Computed values

trigonal NaAgCdSe₂ [P3m1, #156], (11-20) slab, 4.3 Å film by PBEsol → surface energy 0.4 J/m2
trigonal BaSrPt [P3m1, #156], neutral Sr vacancy, 27-atom cell by r2SCAN → density of states within about 0.4 eV of the Fermi level 0.496 states/eV per atom
tetragonal Ba₂TiSe₄ [I4/mmm, #139], (100) slab, 12.3 Å film by v2-sregTM (remark: doubtful: the cell's symmetry or starting geometry may have kept it from a lower structure) → electron affinity 4.3 eV
CrRu2 [C2/m], (001) surface, 12.0 Å film by r2SCAN (remark: doubtful: it includes the strain energy of another functional's geometry) → surface energy 2.6 J/m2
tetragonal Hf₂CoN₂ [I4/mmm, #139], (001) slab, 11.6 Å film by PBEsol+DMFT → largest lasting moment of a d shell in the paramagnet 0.436 μB, largest instantaneous moment of a d shell 1.426 μB, mass enhancement of the quasiparticles 1.776
FeNi6 [R-3], (10-11) surface, 4.1 Å film by HLE17 → work function 4.7 eV
Sc2Se3 [P21/m] by PET-OMat-S (machine-learned potential) → bulk modulus 39 GPa
rhombohedral Ti₄TaV₃C₄ [R3m, #160], Zr-for-Ti substitution (site 2 of 2), 1 in 8 by PBEsol → substitution energy 0.3 eV
monoclinic AgGaSe₂O₈ [C2/m, #12], neutral Ag antisite on the Ga site, 48-atom cell by RS-DDH → calculated widest gap near the Fermi level 1.877 eV, net spin moment of the cell 2 μB, largest spin moment on one atom 0.766 μB
tetragonal ScW [P4/nmm, #129], (101) slab, 11.8 Å film by r2SCAN → mean distance to the nearest neighbour 2.729 Å, distance between the film's outermost nuclei 10.25 Å, shortest distance between two atoms 2.486 Å
monoclinic Ga₃Al₃As₅Sb [Pm, #6], neutral As vacancy (site 5 of 5), 24-atom cell by HSE06 → calculated gap between filled and empty levels 0.000 eV
monoclinic MgCd₂Zn₅O₈ [Pm, #6] by r2SCAN → electron effective mass 0.17 m_e